Simulation summary

CH3O adsorbed on Ru(0001) precovered with 1.3 cod per nm², 1.59 nm² cell, cod: 1,5-cyclooctadiene by r²SCAN+rVV10//rev-vdW-DF2 (remark: the same calculation in rev-vdW-DF2 missed its lab check on clean surfaces; the clean surface's cell may differ in width) -> change in E_ads with respect to the pristine surface (positive = less strongly bound) 0.14 eV